Task: estimate the DFT (PBEsol) result for Heusler TiNi₂Sn (external pressure of 8 GPa).
Answer: bulk elastic modulus 210 GPa

Q: What does PET-OMAD-S (machine-learned potential) give for HfSiC₂ (P4̄m2, no. 115)?
A: The bulk elastic modulus is 175 GPa.

Task: estimate the DFT (PBEsol) result for Ti₂CN (P4/mmm, no. 123).
Answer: bulk elastic modulus 286 GPa

Q: What does DFT (PBEsol) give for AgNiAl₃ (P3m1, no. 156)?
A: The softest optical mode frequency at q = 0 (negative if unstable) is 130.6 1/cm, the phonon resistivity ρph perpendicular to c at T = 300 K is 5.710 uOhm cm, the phonon contribution to the c-axis resistivity at 300 K is 7.877 uOhm cm, the electron-phonon coupling strength λ is 0.166 and the mean free path le of conduction electrons at 300 K is 25.71 nm.

Task: estimate the DFT (r2SCAN) result for cubic perovskite CsCaF3 (Pm-3m).
Answer: conduction-band effective mass 0.45 mₑ

Task: estimate the DFT (PBEsol) result for osmium disulfide (P4₂/mnm, no. 136) (remark: without LO-TO splitting).
Answer: highest phonon wavenumber at q = 0 (without LO–TO splitting) 520 1/cm

Task: estimate the DFT (PBEsol) result for wurtzite AlN (P63mc) (-1.2% biaxial strain in the (0001) plane).
Answer: softest optical mode frequency at q = 0 (negative if unstable) 228.2 1/cm, orientation-averaged phonon thermal conductivity at 300 K 336.2 W/(m·K), lattice thermal conductivity perpendicular to the c axis at 300 K 348.5 W/(m·K), κL,c(300 K) 311.8 W/(m·K) and orientation-averaged phonon thermal conductivity at 300 K for isotopically pure material 336.7 W/(m·K)
As measured, unstrained AlN (P63mc) has a thermal conductivity of 180 W/(m K) (ceramic, sintered), a thermal conductivity of 260 W/(m K) (substrate ceramic) and a thermal conductivity of 170 W/(m K) (manufacturer's data).

Q: What does hybrid DFT (HSE06) give for half-Heusler TiPtSn?
A: The calculated smallest direct gap is 2.287 eV.

Q: What does DFT (LDA) give for RbSnAs (P63mc)?
A: The Debye characteristic temperature from elastic data is 205.6 K.

Q: What does PET-OMAD-S (machine-learned potential) give for SrCa₂NBi (P4/mmm, no. 123)?
A: The G_Hill is 44.95 GPa, the Young's modulus (Voigt–Reuss–Hill average) is 104.9 GPa, the highest Γ-point phonon frequency of the simulation cell is 405.5 1/cm, the ν (Hill average) is 0.167, the longitudinal sound speed in the polycrystalline material is 4.597 km/s and the speed of sound (shear waves, polycrystal) is 2.908 km/s.

Task: estimate the DFT (PBE) result for CoMoSi4 (P4/mmm).
Answer: E_form -0.30 eV/atom

Task: estimate the PET-OMAD-S (machine-learned potential) result for Heusler TiPd₂Al (Fm3̄m, no. 225).
Answer: longitudinal sound speed in the polycrystalline material 5.098 km/s, speed of sound (shear waves, polycrystal) 2.200 km/s and Debye characteristic temperature from elastic data 301.8 K

Q: What does HSE06@PBE give for magnesium cyanamide (R3̄m, no. 166)?
A: The calculated band gap is 5.09 eV.

Task: estimate the DFT (PBEsol) result for rock-salt barium sulphide.
Answer: bulk elastic modulus 47 GPa
Experimentally, it has a bulk modulus of 55.1 GPa (diamond-anvil powder XRD).

Q: What does DFT (PBE) give for GeC7 (P-43m)?
A: The average volume per atom is 7.2 Å³ per atom.

Task: estimate the PET-OMAD-S (machine-learned potential) result for Ta₂CuAl₅ (P4/mmm, no. 123).
Answer: softest optical mode frequency at q = 0 (negative if unstable) 70.81 1/cm